First-principles data

## TiTaNbCo9 (P4mm), neutral Ta vacancy, 48-atom cell
r²SCAN results
electronic DOS in a window of about ±0.4 eV centered on the Fermi energy: 0.718 states/eV per atom
spin polarization around the Fermi energy: -83.88 %
total spin magnetic moment of the cell: 30 Bohr magnetons
maximum atom-resolved spin moment: 1.408 Bohr magnetons

## strontium hexafluorogermanate (Fm-3m), (110) slab, 14.9 Å thick film
HISS results
ionization potential: 10.4 eV

## ordered GaAs<sub>0.25</sub>Sb<sub>0.75</sub> (P-4m2), neutral antimony on the arsenic site (Sb<sub>As</sub>), 32 atoms/cell
r²SCAN results
average outward relaxation of the first-neighbor shell around the defect: 0.126 Å
maximum displacement of a host atom from its unrelaxed position: 0.126 Å

## ordered Hf<sub>0.125</sub>Ti<sub>0.875</sub>N (C2/m), molybdenum incorporated on the titanium sublattice (Mo<sub>Ti</sub>) (site 4 of 4), sublattice concentration 1/21
HSE results
remark: doubtful: the cells may differ in a second way, such as a distortion that only some of them made, so their differences needn't come from the stated change
substitution energy: 3.0 eV

## D022 TaAl3 (I4/mmm), In substituting for Ta, 1 in 9
r²SCAN results
substitution energy: 3.6 eV

## silver sulfide (Cmcm), lead incorporated on the silver sublattice (Pb<sub>Ag</sub>) (6-fold site), sublattice concentration 1/16
r²SCAN results
substitution energy: 0.6 eV

## TbB12 (Fm-3m)
r²SCAN results
computed band gap: 0.0 eV
observed: band gap = 0 eV (UB12 type, metallic, no gap)

## BaMg<sub>2</sub>P<sub>2</sub> (I4/mmm), selenium incorporated on the phosphorus sublattice (Se<sub>P</sub>), sublattice concentration 1/18
r2SCAN+D3(BJ)-ATM results
remark: doubtful
substitution energy: -0.6 eV